Computed values

## WPd5Cu4(110) (P4/mmm), 7.9 Å film
HSE results
E_vac − E_F: 4.79 eV

## Hf2TaTe6 (C2/m)
r²SCAN+D3(BJ) results
average volume per atom: 30.0 Å^3/atom

## Pt4Zn3Au (Fmm2)
r²SCAN results
average nearest-neighbor distance around Au (CN = 12): 2.783 angstrom

## Mg5AgIn4(110) (P4/mmm), 9.2 Å film
LDA results
remark: doubtful: it includes the strain energy of another functional's geometry
surface energy σ: 0.85 J/m^2

## K2NiF4-type strontium orthotitanate, substitutional calcium impurity at the strontium site, 1 in 10
r²SCAN results
unit-cell edge length a: 3.887 angstrom
unit-cell parameter c: 12.55 angstrom
mean distance between the dopant and its 9 nearest neighbours: 2.647 angstrom
ΔV/V (per-atom volumes): -0.855 %

## TbPdIn(10-10) (P-62m), 6.6 Å film
GGA-PBEsol results
E_vac − E_F: 3.11 eV

## Sc4Rh2NiGa(10-10) (R-3m), 6.5 Å film
r²SCAN results
surface energy σ: 1.64 J/m^2

## AuTe2Cl(010) (Cm), 6.0 Å film
vdW-DF2 results
E_vac − E_F: 5.57 eV

## anatase titania
HSE12s results
calculated minimum direct energy gap: 4.413 eV
experimental value: smallest direct gap 3.5 eV (anatase)

## Nb2Co2In(101) (P4/mbm), 8.4 Å film
BLYP results
E_vac − E_F: 3.26 eV

## Ta3Pd2 (I4/mmm), neutral missing palladium atom, 25-atom cell
GGA-PBEsol results
density of states N(E) averaged over approximately E_F ± 0.4 eV: 0.765 states/eV per atom

## SnPtSe4 (C2/m), As substituting for Se (next to 2 Pt and 1 Sn), 1 in 24
rVV10 results
substitution energy: 0.74 eV

## rhombohedral vanadium(III) oxide, substitutional molybdenum impurity at the vanadium site, 1 in 16
r²SCAN results
remark: doubtful
unit-cell edge length a: 4.963 angstrom
unit-cell parameter c: 14.13 angstrom
mean distance between the dopant and its 6 nearest neighbours: 2.080 angstrom
ΔV/V (per-atom volumes): 0.420 %

## CuAl2-type AgIn2, substitutional niobium impurity at the indium site, 1 in 16
r²SCAN+SOC results
density of states N(E) averaged over approximately E_F ± 0.4 eV: 0.449 states/eV per atom

## Zr4HfWPd2Si8 (Cm)
SevenNet-0 (machine-learned potential) results
remark: doubtful: it relaxed to a cell whose proportions differ from the given one's by over 8%
average volume per atom: 16.3 Å^3/atom

## BaSr2O3 (Immm)
r²SCAN+D4 results
calculated minimum direct energy gap: 2.951 eV

## In5Cl3I2 (C2/m), (100) surface, 12.7 Å film
WC results
CBM depth below vacuum: 3.14 eV

## Hf2S (P63/mmc), Mn substituting for Hf, 1 in 16
HSE results
density of states N(E) averaged over approximately E_F ± 0.4 eV: 0.231 states/eV per atom
degree of spin polarisation around E_F: -1.99 %
net μ_spin per cell: 4.53 μ_B
largest local magnetic moment (spin contribution): 4.406 μ_B

## HfPt4S4Se6 (C2/m), neutral S vacancy (next to 2 Hf and 1 Pt), 30-atom cell, from the pure elements
r²SCAN+D3(BJ) results
formation energy E_f: 2.53 eV

## TiHf2TaSe8 (C2/m), substitutional tellurium impurity at the selenium site (next to 1 Hf and 2 Ta), 1 in 24
r²SCAN+D3(BJ) results
unit-cell edge length a: 13.97 angstrom
length of lattice vector b: 3.636 angstrom
unit-cell parameter c: 12.63 angstrom
mean distance between the dopant and its 3 nearest neighbours: 2.820 angstrom
ΔV/V (per-atom volumes): 1.177 %

## Ti8In(100) (I4/mmm), 17.7 Å film
r²SCAN results
average nearest-neighbor distance: 2.835 angstrom
film thickness (nucleus to nucleus): 16.17 angstrom
minimum atomic pair distance r_min: 2.755 angstrom

## Ta4FeZn (P4/mcc), neutral antisite iron on the zinc sublattice, 24-atom cell
HSE results
density of states N(E) averaged over approximately E_F ± 0.4 eV: 0.742 states/eV per atom

## A15 V3Si (Pm-3n), Be substituting for Si, 1 in 8
rev-vdW-DF2 results
density of states N(E) averaged over approximately E_F ± 0.4 eV: 1.311 states/eV per atom

## Si5C (P2/m)
HSE results
density of states N(E) averaged over approximately E_F ± 0.4 eV: 0.051 states/eV per atom

## Hf2RuZn (P4/mmm)
HSE results
remark: doubtful: it includes the strain energy of another functional's geometry
ΔE_f: -0.57 eV atom⁻¹

## K2MgZrSeS3 (Pm)
r²SCAN results
Debye temperature derived from elastic moduli: 347.8 K

## HgS (Pnma)
DSH results
calculated E_g: 2.63 eV
experimental value: HgS (cinnabar (alpha), P3121): band gap 2.1 eV (direct)

## Ir2AuZn3 (P4/mmm), substitutional aluminum impurity at the zinc site (next to 4 Au, 4 Ir and 6 Zn), 1 in 12
GGA-PBEsol results
remark: doubtful
density of states N(E) averaged over approximately E_F ± 0.4 eV: 0.290 states/eV per atom

## Co5Te6 (R-3)
LDA results
density of states N(E) averaged over approximately E_F ± 0.4 eV: 0.867 states/eV per atom

## Na2TiO3, thin (001)-oriented layer, about 8 Å thick, with Ag for the outermost Na
HSEsol results
calculated minimum direct energy gap: 3.855 eV

## Co2AgAl4 (R-3m), (11-20) surface, 7.0 Å film
MS0 results
density of states N(E) averaged over approximately E_F ± 0.2 eV: 0.401 states/eV per atom
degree of spin polarisation around E_F: 1.46 %
largest local magnetic moment (spin contribution): 1.576 μ_B

## Zr6C2N (P-31m), Hf substituting for Zr, 1 in 18
r²SCAN+SOC results
remark: doubtful: the cells may differ in a second way, such as a distortion that only some of them made, so their differences needn't come from the stated change
density of states N(E) averaged over approximately E_F ± 0.4 eV: 0.712 states/eV per atom